[r²SCAN+rVV10] amorphous HfO2 with 6.7 OH per nm², inhibitor layer of pinacolborane (bound by HBpin + H* → BC6H12O2* + H2), 1.19 nm² cell (remark: this method missed its lab check on layers' densities and losses; one patch of a glass that a learned potential made; sensitive to the site; the full layer is bonded otherwise than a lone molecule): reaction energy per added molecule (from 2.5 to 3.3 per nm²) = -1.04 eV, reaction energy per added molecule (from 3.3 to 4.2 per nm²) = 1.15 eV
[BEEF-vdW on rev-vdW-DF2 geometries] Cu(100) (clean surface), ordered monolayer of the thiol C12H23F3S (R-SH → RS* + ½ H2, R = 12,12,12-trifluorododecyl) (remark: not checked against measurements; without the metal adatoms that real thiolates bind; a small difference, which magnifies errors): reaction energy per added molecule (on going from 3.16 to 3.94 per nm², negative if favourable) = -1.9 eV, reaction energy per added molecule (on going from 3.94 to 4.51 per nm², negative if favourable) = -2.1 eV